DFT results

Within PBEsol, Ti2Co3Al [#166] (remark: without LO-TO splitting) is found to have a highest zone-center phonon of 524 cm⁻¹.
HgB2C8N8 [P-3m1] was studied in PET-MAD-S 1.6+D3(BJ) (machine-learned potential) (remark: without LO-TO splitting), where its highest zone-center phonon equals 2211 cm⁻¹.